Compound  Space group  Case  Method  Workfunction [eV]
tetragonal YPdBi2  P4/nmm  (100) face, film 4.6 angstroms in thickness  BLYP  3.79
LaCoNiP2  -  slab model of the (100) surface, ~8 Å thick, outermost La replaced by Y  BLYP  3.64